Compound	Symmetry	Case	observed	Theory	Remark	Result
GaIn2Sb3	I-4m2	-	-	PBEsol+D3	doubtful: it includes the strain energy of another functional's geometry	formation energy per atom -0.08 eV/atom
cubic barium stannate	-	-	highest zone-centre phonon 723 cm⁻¹ (cubic perovskite, single crystal, LO3 mode, flux-grown, far-IR spectroscopy)	PET-OMAD-S (machine-learned potential)	without LO-TO splitting	top zone-centre optical mode 607 cm-1
Ni4GeSi3	R3	-3% biaxial strain in the (0001) plane	-	DFT (PBE)	-	strain along the (0001) plane normal 3.824 %
Sr3HfTi2O9	P4/mmm	+0.8% biaxial strain in the (110) plane	-	MACE-MPA-0+D3(BJ) (machine-learned potential)	-	strain energy per atom 1.763 meV atom⁻¹; average of the two in-plane principal stresses (tension taken as positive) 2.732 GPa
ordered Zr0.75Ti0.25N	Imma	-	-	r2SCAN meta-GGA	-	atomic volume 11.5 Å^3/atom
MoHfC	P3m1	-	-	SevenNet-l3i5 (machine-learned potential)	-	second-order elastic constant C44 78.71 GPa; Poisson's ratio (Voigt–Reuss–Hill average) 0.331; longitudinal wave speed c_L in a polycrystal 5.395 km s⁻¹; polycrystalline transverse sound velocity 2.713 km s⁻¹; Debye temperature (elastic) 372.9 K
tungsten digermanide	I4/mmm	+1.5% [001] uniaxial strain	-	DFT (PBEsol)	-	theoretical energy gap 0.00 eV
NbMoTe4	-	sheet	-	DFT (PBE)	-	mean density of states in a window of roughly ±0.2 eV centred on E_F 0.352 states/eV per atom